bixbyite Y$_{2}$O$_{3}$, oxygen vacancy complexed with hafnium incorporated on the yttrium sublattice (V$_\text{O}$–Hf$_\text{Y}$), -1 charge state, on the yttrium site with 6 oxygen neighbors between 2.25 and 2.33 Å
functional: r2SCAN
remark: such values missed their lab check, which had only other elements
initial-state Y 3d core-level binding energy shift relative to the pristine crystal for an atom 4.5 Å from the defect center: -0.38 eV
initial-state Y 3d core-level binding energy shift relative to the pristine crystal for an atom 4.6 Å from the defect center: -0.34 eV
initial-state Y 3d core-level binding energy shift relative to the pristine crystal for an atom 4.8 Å from the defect center: -0.38 eV